orthorhombic Rh4Y5 in Pnma, No. 62, (121)-oriented surface / r²SCAN / workfunction: 2.8 eV
cubic CoV6Si in Pm-3, No. 200 / r²SCAN / shear modulus: 102 GPa / Young's modulus (Y): 263 GPa
Ba4InAs3Te in Pbam / r²SCAN+rVV10 / E_f: -1.4 eV/atom
tetragonal Co8Fe3Ti2Si3 in P4/mmm, No. 123 / r²SCAN / shear modulus: 120 GPa / Young's modulus (Y): 303 GPa
hexagonal Nb3AsS3 in P63/m, No. 176 / r²SCAN+rVV10 / bulk modulus: 97 GPa
hexagonal AuK2 in P63/mmc, No. 194, (11-20)-oriented surface / r²SCAN+rVV10 / surface energy: 0.1 J/m^2
monoclinic Mg13Cu2O16 in C2/m, No. 12 / r²SCAN+U+rVV10 / E_f: -2.6 eV/atom
tetragonal Mo2MgSi2 in P4/mbm, No. 127, (310)-oriented surface / r²SCAN / surface energy: 2.2 J/m^2
orthorhombic AuK2RbO in I212121, No. 24 / r²SCAN / average volume per atom: 30 A^3/atom
trigonal Sn2ZnNi2 in P-3m1, No. 164, (0001)-oriented surface, no spin / r²SCAN / surface energy: 0.8 J/m^2
hexagonal Al3GaB5 in P-6m2, No. 187 / r²SCAN / density ρ: 3.77 g/cm³ / atomization energy per atom: 4.97 eV/atom / DOS at the Fermi level: 0.152 per eV per atom
Mg4B6O12(O2) in Fmm2 / r²SCAN / E_f: -2.6 eV/atom
rhombohedral Mg4Ca2Sr5O5N4 in R3m, No. 160 / r²SCAN / net magnetic moment μ: 0.0 μB per atom
rhombohedral Bi3YO6 in R3, No. 146 / r²SCAN / average volume per atom: 17 A^3/atom
rhombohedral ThNH in R-3m, No. 166 / r²SCAN / average volume per atom: 15 A^3/atom
Ti4Pb2C3 in P-3m1 / r²SCAN / calculated band gap: 0.0 eV